crystal & symmetry & method & total magnetic moment per atom [μ_B/atom] \\
\hline
TlLuMgS3 & P21/m & r2SCAN+rVV10 & 0.00 \\